First-principles data

Formula & Case & Theory & Remark & NQCC C_Q for ¹⁷O [MHz] & ηQ \\
\hline
low-density amorphous InGaZnO4 (5.24 g/cm³) & O atom (bonded to 2 In and 1 Zn; 3.96 Å from the defect) at interstitial H (charge +1; as a hydroxyl; nearest metals Zn at 2.7 Å, Zn at 2.7 Å, Zn at 2.7 Å, Zn at 3.5 Å and In at 3.8 Å) & r2SCAN & such values missed their lab check; a learned potential made the glass & 3.79 & 0.61 \\